Calculated properties

compound & space group & functional & formation energy from the elements [eV/atom] \\
\hline
Ag₂CuNi₃Sn₂ & Pm & PBEsol & -0.06 \\